{"compound": "cubic TiIrZn₂", "space_group": "F4̄3m", "system": "Ti-site Nb, 1 in every 8 substituted", "method": "DFT-PBEsol", "density of states within about 0.4 eV of the Fermi level [states/eV per atom]": 0.635}
{"compound": "monoclinic Ti₅Mo₅Ge₃Si₃", "space_group": "Cm", "method": "DFT-PBEsol", "density of states within about 0.4 eV of the Fermi level [states/eV per atom]": 0.575}
{"compound": "NiTa₂S₆", "system": "neutral S-site vacancy (next to 1 Ni) in a sheet, 27-atom simulation cell", "method": "DFT (r2SCAN)", "density of states within about 0.4 eV of the Fermi level [states/eV per atom]": 0.212, "spin polarisation near the Fermi level [%]": 4.21, "largest spin moment on one atom [μB]": 0.682}
{"compound": "tetragonal Ba₅Ga", "space_group": "P4/mmm", "method": "DFT (r2SCAN)", "density of states within about 0.4 eV of the Fermi level [states/eV per atom]": 1.352}
{"compound": "tetragonal CaPdRuGe₂", "space_group": "I4̄m2", "system": "Pd-site Pt, 1 in every 5 substituted", "method": "HISS", "density of states within about 0.4 eV of the Fermi level [states/eV per atom]": 0.235}
{"compound": "VCo3", "space_group": "Pm-3m", "system": "Mo substituting for V, 1 in 8", "method": "hybrid DFT (HSE06)", "density of states within about 0.4 eV of the Fermi level [states/eV per atom]": 0.413}
{"compound": "cubic YMnCo₄", "space_group": "F4̄3m", "system": "neutral Y antisite on the Mn site, 24-atom simulation cell", "method": "HISS", "density of states within about 0.4 eV of the Fermi level [states/eV per atom]": 0.401, "spin polarisation near the Fermi level [%]": -31.45, "net spin moment of the cell [μB]": 35.62, "largest spin moment on one atom [μB]": 4.249}
{"compound": "rhombohedral Sc₄RuCu₂Zn", "space_group": "R3̄m", "method": "OFR2", "density of states within about 0.4 eV of the Fermi level [states/eV per atom]": 0.666}
{"compound": "SrMgHfPt2", "space_group": "I-4m2", "system": "Au substituting for Pt, 1 in 10", "method": "hybrid DFT (HSE06)", "density of states within about 0.4 eV of the Fermi level [states/eV per atom]": 0.523}
{"compound": "orthorhombic Si₈C₇Ge", "space_group": "Pmm2", "system": "C-site B (site 2 of 5), 1 in every 14 substituted", "method": "r2SCAN-L", "density of states within about 0.4 eV of the Fermi level [states/eV per atom]": 0.023}
{"compound": "rhombohedral Y₂IrNi₃", "space_group": "R3̄m", "method": "DFT-PBEsol", "density of states within about 0.4 eV of the Fermi level [states/eV per atom]": 0.811}
{"compound": "B8 AlAs", "method": "HISS", "density of states within about 0.4 eV of the Fermi level [states/eV per atom]": 0.136}
{"compound": "NbW6Mo", "space_group": "P4/mmm", "system": "neutral W vacancy (site 3 of 3), 32-atom cell", "method": "DFT (r2SCAN)", "density of states within about 0.4 eV of the Fermi level [states/eV per atom]": 0.481}
{"compound": "monoclinic Ba₈Pt₃Pd₂", "space_group": "C2/m", "method": "DFT-PBEsol", "density of states within about 0.4 eV of the Fermi level [states/eV per atom]": 0.523, "shear modulus (Hill average) [GPa]": 10.30, "Young's modulus (Hill average) [GPa]": 27.16, "Poisson's ratio (Hill average)": 0.318, "longitudinal speed of sound in a polycrystal [km/s]": 2.467, "transverse speed of sound in a polycrystal [km/s]": 1.273}
{"compound": "monoclinic Sc₆BSe₅", "space_group": "C2/m", "system": "Se-site Br (site 3 of 3), 1 in every 15 substituted", "method": "DFT-PBEsol", "density of states within about 0.4 eV of the Fermi level [states/eV per atom]": 0.440}
{"compound": "hexagonal Hf₅Ge₃N", "space_group": "P6₃/mcm", "system": "neutral Hf-site vacancy (17-fold site), 36-atom simulation cell", "method": "HSE12", "density of states within about 0.4 eV of the Fermi level [states/eV per atom]": 0.320}
{"compound": "orthorhombic IrIn₃", "space_group": "Pnma", "system": "(1 0 0) facet, 3.7 Å thick film", "method": "hybrid DFT (HSE06)", "density of states within about 0.4 eV of the Fermi level [states/eV per atom]": 0.382}
{"compound": "tetragonal FeCo₃Al₂", "space_group": "P4/mmm", "system": "Co-site Cu (8-fold site), 1 in every 12 substituted", "method": "DFT-PBEsol", "remark": "doubtful: the average over energy may be far from the value at the Fermi level itself, and can even change the other way", "density of states within about 0.4 eV of the Fermi level [states/eV per atom]": 0.528, "spin polarisation near the Fermi level [%]": -18.72}
{"compound": "tetragonal TiW₄Si₁₀", "space_group": "I4/mmm", "system": "W-site Cr (site 1 of 2), 12.5% Cr-doped", "method": "DFT (r2SCAN)", "density of states within about 0.4 eV of the Fermi level [states/eV per atom]": 0.193}
{"compound": "tetragonal Ca₂Pt₄Al₃Si", "space_group": "P4̄m2", "system": "Al-site Sn (5-fold site), 1 in every 12 substituted", "method": "hybrid DFT (HSE06)", "density of states within about 0.4 eV of the Fermi level [states/eV per atom]": 0.376}
{"compound": "orthorhombic La₄AsTe₃", "space_group": "Cmmm", "method": "HSE12", "density of states within about 0.4 eV of the Fermi level [states/eV per atom]": 0.391}
{"compound": "tetragonal Cu₃AlS₄", "space_group": "I4̄2m", "system": "neutral Al antisite on the Cu site (site 1 of 2), 40-atom simulation cell", "method": "HISS", "density of states within about 0.4 eV of the Fermi level [states/eV per atom]": 0.455}
{"compound": "tetragonal Sc₂RuAgC", "space_group": "P4/mmm", "system": "Ru-site Au, 1 in every 6 substituted", "method": "hybrid DFT (HSE06)", "density of states within about 0.4 eV of the Fermi level [states/eV per atom]": 0.343}
{"compound": "rhombohedral Y₃Zr₃TaN₈", "space_group": "R3̄m", "method": "optB88-vdW", "density of states within about 0.4 eV of the Fermi level [states/eV per atom]": 0.182}